Simulation summary

(11-20)-oriented rhombohedral GaPt₆Ba₂As surface (space group No. 166), 6.7 Å film; r²SCAN; average nearest-neighbour interatomic distance: 2.612 Å; film thickness measured between the outermost atomic centers: 5.623 Å; closest atom–atom distance: 2.458 Å
tetragonal Sc₅As₄Se (space group No. 87); r2SCAN+D3(BJ)-ATM; average volume per atom: 20.2 Å³/atom
Pt5PdZn2 (space group Pbam), Cu substituting for Zn, 1 in 8; r2SCAN+D3(BJ); average DOS within approximately ±0.4 eV of the Fermi level: 0.774 states/eV per atom
orthorhombic In₈CoY₂ (space group No. 65), Hf incorporated on the Y sublattice, 1 in 6; r2SCAN+rVV10+SOC; average DOS within approximately ±0.4 eV of the Fermi level: 0.379 states/eV per atom
MgScZrIr (space group F-43m), Pb substituting for Mg, 1 in 8; r²SCAN; unit-cell edge length a: 6.728 Å; average distance from the impurity site to the 8 nearest atoms: 2.954 Å; relative change in volume per atom: 1.303 %
CaLa2Ni4Ga2 (space group C2/m), (010) surface, 8.3 Å film; BEEF-vdW; calculated band gap: 0.00 eV
Hf2Nb2VC5 (space group R-3m), neutral V vacancy, 40-atom cell; HSE12s; average DOS within approximately ±0.4 eV of the Fermi level: 0.212 states/eV per atom
orthorhombic SnPdPtRh (space group No. 47), neutral antisite Pt on the Rh sublattice, 32-atom cell, from the pure elements; HSE (remark: doubtful: it includes the strain energy of another functional's geometry); E_form: -0.36 eV
orthorhombic Zn₂CdMg₂Se₅ (space group No. 44); N12 (remark: doubtful: it includes the strain energy of another functional's geometry); ΔEf: -0.77 eV/atom
CaAuAs, (11-20) film, about 11 Å thick (on the ordered crystal's own axes), with P for the outermost As; rev-vdW-DF2; average DOS within approximately ±0.2 eV of the Fermi level: 0.248 states/eV per atom
(010)-oriented orthorhombic CoZrGe surface (space group No. 62), 3.9 Å film; MACE-MPA-0 (machine-learned potential); surface formation energy: 1.85 J/m²
GaIn₇Se₅S₃, free-standing 2D crystal; r²SCAN; unit-cell edge length a: 3.942 Å; b: 13.66 Å; vertical height h between the lowest and highest atoms: 5.456 Å
TaNb2Si5Ge (space group P1); PET-OMAD-S (machine-learned potential); average volume per atom: 14.6 Å³/atom
(100)-oriented monoclinic SnCdK₂S₄ surface (space group No. 5), 7.1 Å film; HSE; valence band maximum below the vacuum level: 6.23 eV
CoAg3C6N6 (space group P-31m); GGA-PBEsol; calculated widest DOS gap near the Fermi level EF: 3.240 eV; calculated energy separation between the highest filled and lowest empty states: 3.240 eV
Al₄AuPd, (101) slab, about 14 Å thick ({111} on the underlying cubic axes), with In for the outermost Al; GGA-PBEsol; average DOS within approximately ±0.2 eV of the Fermi level: 0.383 states/eV per atom
monoclinic Pt₂K₂RbCsTe₄ (space group No. 5); GGA-PBEsol (remark: doubtful); conduction-band effective mass: 0.44 mₑ
(110)-oriented cubic CoFeTaTi surface (space group No. 216), 8.4 Å film; r²SCAN (remark: doubtful); surface formation energy: 2.56 J/m²
AlPSiS, free-standing 2D crystal; HSE12s (remark: doubtful); E_vac − E_CBM: 4.24 eV
PtV₈, (101) slab, about 11 Å thick ({310} on the underlying cubic axes); HSEsol; calculated band gap: 0.00 eV
monoclinic Zn₃Rh₂Ca₄ (space group No. 12); r²SCAN; average DOS within approximately ±0.2 eV of the Fermi level: 0.482 states/eV per atom
monoclinic Ni₂Pt₂CoMn (space group No. 10); SevenNet-0 (machine-learned potential) (remark: without LO-TO splitting); maximum zone-center phonon frequency (no LO-TO splitting): 267 cm^-1
weberite-type Ag₂Te₂O₇, Nb incorporated on the Te sublattice (site 2 of 2), 1 in 8; TM; average DOS within approximately ±0.4 eV of the Fermi level: 0.338 states/eV per atom
orthorhombic Cu₅CoY₆ (space group No. 71); BEEF-vdW; calculated band gap: 0.00 eV